Computed values

Crystal  Symmetry  Case  Functional  Remark  Result
osmium–iridium neutral-atom pair in isolation  -  most stable electronic state found within the spin-unrestricted approach  scalar-relativistic r2SCAN  -  mean-square total spin ⟨S²⟩ at a distance of 1 Å 8.76; mean-square total spin ⟨S²⟩ at a distance of 1.1 Å 3.76; mean-square total spin ⟨S²⟩ at a distance of 1.2 Å 3.76; mean-square total spin ⟨S²⟩ at a distance of 1.3 Å 0.75; mean-square total spin ⟨S²⟩ at a distance of 1.4 Å 0.76; mean-square total spin ⟨S²⟩ at a distance of 1.5 Å 0.76
hydroxyl-terminated hexagonal La2O3(0001) with a surface OH density of 10.0 nm⁻²  -  Si atom (in Cl5Si2; bonded to 3 Cl and Si, and to O of the surface) of the adsorbed product of the step O-H* + Si2Cl6 → O-Si(SiCl3)Cl2* + HCl (SiCl3 = trichlorosilyl), surface coverage 0.83 nm⁻²  HSE06 ΔSCF on r2SCAN+rVV10 geometries  not checked against measurements; one of several forms of this termination; the surface is metastable, as it has a lower form; the product may have lower forms; a little less sure, as it converged slowly  Si 2p3/2 binding energy minus that of Si bonded to 3 Cl and Si in gaseous Si2Cl6 -3.07 eV
Ti(cyclo[CCHCHCHCHCH])(C6H6) adsorbed on Si/Ti-terminated C54-TiSi2(131) (axes a < b < c)  -  -  r2SCAN+rVV10//rev-vdW-DF2  the same calculation in rev-vdW-DF2 missed its lab check  formation energy E_f with respect to solid titanium and gaseous CH4 and H2 11.51 eV
corundum (aluminium oxide)  -  Ga–C complex (Ga_Al–C_Al), charge 0, spin 1/2, about C1 symmetry, nucleus: Ga with 6 O at 1.79 to 2.23 Å, part of the defect, 3.18 Å from the atom with the most spin  DD-PBE0 on HSE06 geometries  this charge is never the stable one  Voronoi atomic spin population ρ 0.008 electrons
gallium monoarsenide (GaAs)  -  vacancy–Be complex (V_As–Be_Ga), most stable geometry for each charge state  DD-r2SCAN  -  trace of the relaxation volume tensor for q = +2, E_F at the VBM 10.6 Å³; relaxation volume in charge state +2 with the Fermi level at the conduction band minimum 47.1 Å³; dΔE_f/dε for (001) in-plane biaxial strain (positive in tension), q = +2, ε_F = 0 at the VBM -57 meV/%; strain sensitivity of the defect formation energy under [110] uniaxial tensile stress, signed minimum over orientations (q = +2, Fermi level at VBM) -32 meV/%; strain coefficient of the formation energy (tension positive) for uniaxial loading along [110] with free lateral relaxation, most positive over orientations, charge +2, Fermi level at E_V -24 meV/%
bixbyite In2O3  Ia-3  Si on O's site, charge +4, Si relaxed off the site, like an interstitial beside a vacancy  r2SCAN  -  minimum principal value of the onsite force-constant tensor Φ_ii of the silicon atom 38.6 eV/Å²; on-site force constant of Si along the intermediate principal axis 45.4 eV/Å²; largest eigenvalue of the on-site force-constant matrix of Si 50.0 eV/Å²
rutile tin(IV) oxide  -  Sn-site Ir (Ir_Sn), spin magnetic moments of 1 and 2 μB in charge states +2 and +1, respectively  r2SCAN  one charge would lose its carrier to a band; such barriers missed their lab check, and real ones can be far lower  electron capture barrier E_b (classical, CCD, initial charge state q = +2) 0.65 eV; classical hole trapping barrier from configuration-coordinate potential energy curves, defect charge +1 before capture 0.26 eV
Si-C bond rupture in the Si(OH)3-CH2F model cluster by OH⁻(aq), representing a pristine or plasma-processed low-k film  -  associative attack at 1 molar etchant, with 3 more water molecules included explicitly  ωB97M-V/SMD//B3LYP-D4  this method missed its lab check  free energy of the pre-reaction complex with respect to the isolated reactants at 25 °C -12.7 kJ mol⁻¹; relative Gibbs energy of TS1 (Si-O formation, 25 °C, separated reactants taken as zero) 32.7 kJ mol⁻¹; ΔG of the adduct intermediate with respect to the separate reactants at 25 °C 3.3 kJ mol⁻¹; Gibbs free energy of TS2 (Si–C bond cleavage with H transfer) relative to the separated reactants at 25 °C 86.8 kJ mol⁻¹; ΔG of the product complex vs. separated reactants (25 °C) -117.6 kJ mol⁻¹
(0001) surface of β-Si3N4 with NH2 and NH coverages of 6.0 and 6.0 nm⁻²  -  N atom (in a molecule with no bond to the surface; bonded to 2 C and Hf; accepting an H bond from N; one of 4 alike) of intact adsorbed Hf(NEtMe)4, surface coverage 0.67 nm⁻²  r2SCAN on r2SCAN+rVV10 geometries  -  Bader atomic charge q(N) in the electronic ground state -1.31 e; final-state Bader charge of N, including the core-hole charge -1.20 e; increase in the adsorbate's Bader electron population with the core hole (an overestimate of the charge transfer) 0.07; max–min spread in initial-state N 1s chemical shifts among like atoms 0.25 eV
calcium difluoride (CaF2)  Fm-3m, no. 225  As interstitial (As_i)  r2SCAN  a lower state may be missing; the spin is unsure; the guest may have taken a host atom's site  no. of unpaired electrons for defect charge -3 0.0
pristine Cu(111)  -  Zn atom (bonded to 3 Cu of the surface) of the adsorbed product of the step ZnEt* → Zn* + Et* (earlier: ZnEt2 dissociates at its bond to Et), surface coverage 1.14 nm⁻²  r2SCAN on r2SCAN+rVV10 geometries  the product may have lower forms  Bader atomic charge q(Zn) in the electronic ground state 0.14 e; final-state Bader charge of Zn, including the core-hole charge 0.32 e; increase in the adsorbate's Bader electron population with the core hole (an overestimate of the charge transfer) 0.81
a-InGaZnO (In:Ga:Zn = 1:2:1)  -  O atom (neighbours Ga at 1.87 Å (which has 5 O), Zn at 1.91 Å (5 O), In at 2.15 Å (4 O); 2.62 Å from the defect) at an O vacancy holding one H (charge 0; as H on metal; the missing O was bonded to 2 In and 1 Ga; nearest metals Ga at 2.0 Å, In at 2.1 Å, In at 2.2 Å, In at 3.2 Å and Zn at 3.3 Å)  HSE06 on r2SCAN geometries  not checked against measurements; a learned potential made the glass; it may ionize in a larger cell; this form is never the stable one in HSE06  ¹⁷O Fermi contact term -24.3 MHz; smallest-magnitude principal value of the ¹⁷O hyperfine tensor -19.2 MHz; intermediate-magnitude ¹⁷O A-tensor principal component -19.4 MHz; ¹⁷O hyperfine coupling A_zz (largest-magnitude principal value) -34.3 MHz
IrCp(CO)2/HCOOH thermal ALD process for Ir on Ir(100)  -  doses: 10 Pa for 2 s then 100 Pa for 10 s, with 5 s purges  a mean-field microkinetic model on rev-vdW-DF2 (worse than guessing on published processes)  this model missed its lab check; the precursor already loosens a ligand as it lands; the model has no sink for the precursor's carbon, so any that stays limits growth; no growth of Ir, with solid C favoured; that may be false, as this functional puts deposition too far uphill  net areal density of Ir atoms added per cycle at 100 °C 0.00 atoms/nm²; net areal density of Ir atoms added per cycle at 200 °C 0.00 atoms/nm²; net areal density of Ir atoms added per cycle at 300 °C 0.00 atoms/nm²
elementary step RhF6* → RhF5* + F* on O-covered Rh(111) with 9.9 preadsorbed O atoms per nm²  -  simulation cell of 1.01 nm² in the surface plane  rev-vdW-DF2  this method missed its lab check on clean surfaces' barriers; the barrier may be too high, as the path starts above the reactants' lowest state; the layer rearranges into a higher form than its reference, and a lower one may exist; the search may have missed a lower arrangement of the layer; no saddle was found on the path; it binds differently on the clean surface  shift in the gas-referenced energy maximum of the proposed path relative to the clean surface 2.70 eV
a-HfO2 functionalized with OH at 6.7 groups/nm²  -  surface O atom (bonded to 3 Hf, and to Ti of the adsorbate; 2.7 Å below the adsorbate-free surface's top heavy atom) beside intact adsorbed Ti(OMe)4, surface coverage 0.84 nm⁻²  PBEsol ΔSCF on r2SCAN+rVV10 geometries  its lab check passed, but had no case like this; one small patch, and a learned potential made the glass; a bond of the surface opens  BE(O 1s) relative to E_vac of the surface prior to adsorption (single-line experimental calibration) 535.32 eV; O 1s relative binding energy (substrate line set to zero) 0.81 eV
zinc blende GaN co-doped with 6.25% Zn and 2.08% W on the cation sites  -  zero pressure, one Ga44Zn3WN48 SQS  r2SCAN  not checked against measurements  unit-cell dimension a 4.512 Å
pseudomorphic Si0.5Ge0.5 on Si(001)  -  Si atom (bonded to 3 Si at 2.35 to 2.42 Å; 3.5 Å from the defect's centre; 3.4 Å into the Si from the interface) at a Si vacancy (charge -2; 3.4 Å into the Si from the interface) in a stack  r2SCAN ΔSCF on HSE06 geometries  atoms' shifts narrowly missed their lab check; one small model of the interface; the frozen core made Si's shifts 12% too large in test molecules  XPS binding-energy shift of Si 2p from the same atom's defect-free value -0.88 eV
4H-carborundum  -  Si-site vanadium adjacent to C-site F, 4H polytype, charge 0, spin 1, on the hexagonal site of Si and the quasi-cubic site of C, about Cs symmetry, nucleus: C with 3 Si at 1.85 to 1.87 Å and 1 V at 2.01 Å, 2.01 Å from the atom with the most spin, mean of 2 alike  PBEsol on HSE06 geometries  -  isotropic HFCC for ¹³C -11.3 MHz; dipolar ¹³C hyperfine coupling constant T (A∥ = a_iso + 2T) 0.59 MHz; Voronoi atomic spin population ρ -0.003 electrons
Si(100)-(2×1):H (one H per dimer atom)  -  reaction Si-H* + LaCp3 → Si-La(C5H5)2* + CpH (ligand exchange on a hydrogen-ended surface), periodic cell with a 1.18 nm² cross section  HSE06-D3(BJ)//r2SCAN+rVV10 with a ωB97M-V cluster correction  not checked against measurements  activation energy from the adsorbed state 1.49 eV; E(TS) − E(separated reactants) 0.58 eV; E_a,rev (from adsorbed products) 0.24 eV; effective barrier with desorption included (largest climb from any state to a later one along the reaction path) 1.88 eV
(101)-oriented alpha-cristobalite SiO2 with 4.9 Q3 Si-OH surface sites per nm²  -  band of the C-O stretch of CO bonded to Ru (the lower in wavenumber of 2 such; one mode per cell) at the reacting site after the step Ru(chd)(CO)3 → Ru(chd)(CO)2* + CO (chd = 1,3-cyclohexadiene), lateral cell size 1.6 nm²  rev-vdW-DF2  such values missed their lab check in r2SCAN+rVV10; the product may have lower forms  harmonic frequency 1874 1/cm
gas-phase dissociative ionization e⁻ + SiEt4 → SiEt3⁺ + C2H5 + 2 e⁻  -  -  CCSD(T)//ωB97X-D3(BJ)  not checked against measurements  thermodynamic threshold energy at 0 K 9.83 eV
gaseous Rh(hfac)(cod)  -  name: (1,5-cyclooctadiene)(hexafluoroacetylacetonato)rhodium  G0W0@ωB97X-D3(BJ)//ωB97X-D3(BJ)  not checked against measurements  IE of occupied level 37, numbered from the top with degenerate levels merged 21.8 eV; IE of occupied level 38, numbered from the top with degenerate levels merged 21.9 eV; IE of occupied level 39, numbered from the top with degenerate levels merged 22.5 eV; IE of occupied level 40, numbered from the top with degenerate levels merged 23.6 eV; IE of occupied level 41, numbered from the top with degenerate levels merged 24.4 eV; IE of occupied level 42, numbered from the top with degenerate levels merged 24.7 eV
ZrO2 + 12.5 at.% Sc (cation basis), orthorhombic Pbca, antipolar, with 3.12% of O sites empty to balance the dopant charge  -  ε_xx = ε_yy = 0% referred to the polar phase's (111) plane, this phase's own lowest-energy orientation, one SQS realization, Zr28Sc4O62  HSE06 on r2SCAN+rVV10 geometries  not checked against measurements  calculated energy gap (counting any defect levels) 5.2 eV
subsurface B interstitial in Ru(10-10)  -  B: 1.4 at./nm², strongest-binding site ≤ 2.15 Å deep  RPBE on rescaled rev-vdW-DF2 geometries  the same calculation in rev-vdW-DF2 missed its lab check on pure metals; a host atom moved far off its site  E_abs(B) vs. BH3(g) − 3/2 H2(g) (exothermic if < 0) -0.49 eV; ΔE relative to on-surface B 0.60 eV